MACE-MPA-0 (machine-learned potential) predicts that GdSc5TeO12 (P1) has a bulk modulus B_0 of 151 GPa.
DFT-PBEsol gives Nb6RuSn (Pm-3) a bulk modulus B_0 of 199 GPa.
DFT-PBEsol gives tetragonal MgCdGe2P4 (I-4, tetragonal) a bulk modulus B_0 of 71 GPa.
DFT-PBEsol gives tetragonal InAsO4 (I41/a, tetragonal) a bulk modulus B_0 of 155 GPa.
DFT-PBEsol gives monoclinic WMoGeSi3 (Cm, monoclinic) a bulk modulus B_0 of 215 GPa.
DFT-PBEsol predicts that tetragonal Au2InAlTe4 (I-4, tetragonal) has a bulk modulus B_0 of 53 GPa.
DFT-PBEsol gives monoclinic In3Ga3Sb2As3P (Cm, monoclinic) a bulk modulus B_0 of 56 GPa.
PET-OMAD-S+D3(BJ) (machine-learned potential) predicts that monoclinic Si2STeSe2 (Cm, monoclinic) has a bulk modulus B_0 of 18 GPa.